First-principles data

When tetragonal (P42/nmc) Hf0.25Zr0.75O2 with Ba on 3.12% of the cation sites and compensating vacancies on 1.56% of the O sites (stress-free, one quasi-random Zr24Hf7BaO63 cell) is calculated with r2SCAN+rVV10 (remark: the tetragonal cell is distorted, and is tetragonal only on average), the ρ is 7.025 g/cm^3 and the effective polar phonon frequency is 233 cm^-1.
We ran r2SCAN+rVV10 on Sc/V co-substituted Pca2₁ HfO2 (Sc on 6.25% of cation sites, V on 6.25% of cation sites) (stress-free, Hf28Sc2V2O64 SQS supercell, one configuration) and found that its ρ is 9.761 g/cm^3 and its effective polar phonon frequency is 259 cm^-1.